Computed values

* a-InGaZnO₄ (cooling rate 270 K/ps), Zn atom (bonded to 5 O; 3.88 Å from the defect) at interstitial H (charge -1; as H on metal; nearest metals Ga at 1.5 Å, Zn at 2.5 Å, In at 2.6 Å, Zn at 2.9 Å and In at 3.3 Å): LAK on r²SCAN geometries (remark: such values missed their lab check; a learned potential made the glass; usually not the lowest form at this charge) C_Q (e²qQ/h) of ⁶⁷Zn 29.4 MHz